Computed values

Calculations on SnZrSc3 [P21/m] with DFT-r2SCAN yield a mean Sc Bader volume of 15.3 Å3, a mean Zr Bader volume of 30.7 Å3 and a mean Sn Bader volume of 38.0 Å3.
With r2SCAN+rVV10, we obtain for La4Sb2PN2 [C2/m] an elastic stiffness constant C46 of -2.5 GPa.
Calculations on GaIrMnCr [F-43m] with DFT-r2SCAN (remark: metallic, and in good metals electrons carry most of the heat) yield a Pugh's ratio B/G of 2.19, a longitudinal sound velocity vL of 4.91 km/s, a vt of 2.61 km/s, an average sound velocity of 2.92 km/s, a Debye temperature θD of 363 K and a minimum phonon thermal conductivity of 0.98 W m-1 K-1.
With DFT-r2SCAN, we obtain for Fe2TiSc [P4/mmm] a N(EF) of 0.98 per eV per atom.
With DFT-r2SCAN, we obtain for Ga9Pd2Sr3 [Immm] a palladium 4d occupation number per atom of 9.3, a normalized first moment of the occupied Pd 4d projected density of states about EF of -3.24 eV, a gallium 4s occupation number per atom of 1.2, a normalized first moment of the occupied Ga 4s projected density of states about EF of -6.41 eV, a gallium 4p occupation number per atom of 2.3 and a normalized first moment of the occupied Ga 4p projected density of states about EF of -2.91 eV.
With DFT-HSE06, we obtain for KNiGa2(PO4)3·2H2O [C2/c] a computed Eg^dir of 6.00 eV.
With r2SCAN+U, we obtain for GaFeCsF6 [C2] a CBM effective mass of 0.57 m0.
Calculations on Sc3AuAl3Ge2 [P-62m] with DFT-r2SCAN yield a volume per atom of 17.9 Å^3/atom.
With DFT-HSE06, we obtain for Ti4CaN6 [Cmcm] a computed energy band gap of 1.09 eV.
Calculations on IrPuSrO6 [P-31c] with r2SCAN+U yield a ΔE_hull of 83 meV per atom and a calculated density of 7.53 g cm⁻³.
With DFT-r2SCAN, we obtain for Au5PdCa6 [Cmmm] an average interband ε₂ between 800 and 2500 nm of 5.1.
Calculations on PuBa2LiO6 [Fm-3m] with DFT-r2SCAN yield a ΔE_hull of 0.0 meV per atom, an atomisation energy per atom of 5.42 eV/atom, a calculated density of 7.11 g cm⁻³ and a ΔEf with SOC of -2.896 eV/atom.